Cs$_{4}$PdHgSb$_{2}$ in C2/m, No. 12 by r2SCAN meta-GGA => magnetization M 0.00 Bohr magnetons per atom
UScTc$_{2}$ in R-3m, No. 166 by r2SCAN meta-GGA => magnetization M 0.00 Bohr magnetons per atom
PbI$_{2}$ in P3m1, No. 156 by DFT (PBE) => magnetization M 0.00 Bohr magnetons per atom
V$_{2}$NiBeSi$_{2}$ in P-4m2, No. 115 by r2SCAN+rVV10 => magnetization M 0.00 Bohr magnetons per atom